B1 sodium chloride, uniaxial strain ε = -1.6% along [110] by DFT (PBEsol) → calculated smallest valence-to-conduction band gap at the same k-point 4.998 eV; vs measured: unstrained NaCl (Fm-3m): band gap = 8.97 eV
VFeSb in F-43m, at 2 GPa by GW (G0W0@PBE) → calculated smallest valence-to-conduction band gap at the same k-point 0.986 eV
α-germanium telluride in R3m, no. 160, (11-20) plane strained biaxially by +2% by RPBE → calculated smallest valence-to-conduction band gap at the same k-point 0.909 eV
B4 zinc oxide, under 12 GPa pressure by DFT (LDA) → calculated smallest valence-to-conduction band gap at the same k-point 0.886 eV; vs measured: ZnO (P63mc) at ambient pressure: band gap = 3.4 eV (298 K)